Calculated properties

| crystal | space group | case | theory | result |
|---|---|---|---|---|
| ordered Ge0.25Si0.75O2 | C2/m | -0.75% biaxial strain parallel to (100) | SevenNet-l3i5 (machine-learned potential) | atomic volume 8.3 Å³ per atom |
| HfSn2SiO8 | Pmmm | - | mBJ | electron effective mass m* 0.36 m₀ |